Crystal	Symmetry	System	Method	Result	expt.
beta-AlCo	-	-	PBE	volume per atom 11.6 A^3/atom	-
orthorhombic FeS$_{2}$	-	-	GW (G0W0@PBE)	calculated band-gap energy 0.76 eV	-
zinc-blende ZnS	F-43m	+3% biaxial strain in the (001) plane	PBEsol	lowest optical phonon frequency at Γ (imaginary shown as negative) 263.8 cm-1; direction-averaged lattice contribution to the thermal conductivity at room temperature 34.28 W m⁻¹ K⁻¹; κ$_{lat}$ ⊥ c at room temperature 35.50 W m⁻¹ K⁻¹; c-axis lattice thermal conductivity at room temperature 31.84 W m⁻¹ K⁻¹; Tr(κ$_{L}$)/3 at room temperature with zero isotopic mass variance 38.14 W m⁻¹ K⁻¹	unstrained ZnS (cubic, F-43m): thermal conductivity 26.6 W/(m K) (single crystal, 298 K); unstrained ZnS (zincblende, F-43m): thermal conductivity 26.5 W/(m K) (273 K), thermal conductivity 0.26 W/(cm K) (300 K)
Ni$_{2}$YP$_{2}$	I4/mmm	-	PET-OMat-S (machine-learned potential)	volume per atom 14.1 A^3/atom	-
NaNCO	R3m	biaxial ε$_{∥}$ = +1.2%, (0001) plane	r2SCAN	calculated band-gap energy 4.97 eV	-
face-centered cubic Pt	-	biaxial ε$_{∥}$ = -1.5%, (001) plane	PBEsol	D(E) averaged from about 0.2 eV below to about 0.2 eV above E$_{F}$ 1.750 states/eV per atom; average Fermi velocity 4.324 10⁵ m/s; ħω_p (directional average) 9.024 eV; ab-plane unscreened plasma frequency 9.055 eV; unscreened plasma frequency along c 8.960 eV; (ρλ)_avg over directions 3.456 10⁻¹⁶ Ω m²	unstrained Pt (Fm-3m): plasma energy 6.6 eV (300 K, infrared Drude fit), plasma energy 5.1 eV; unstrained Pt (fcc, Fm-3m): plasma energy 5.15 eV (optical)
AlGa$_{2}$N$_{3}$	Imm2	-	r2SCAN+D4	hole eff. mass (directional harmonic avg.) 0.496 m_e	-
RhAg$_{3}$	Pm$\bar{3}$m	-	PBE	D(E) averaged from about 0.4 eV below to about 0.4 eV above E$_{F}$ 0.729 states/eV per atom	-